Crystal, Space group, Theory, Energy above hull (E_hull) [meV per atom], Atomization energy per atom [eV per atom], Theoretical density [g cm⁻³]
Ca3S2Cl2, C2/m, r2SCAN+rVV10, 64, 4.76, 2.31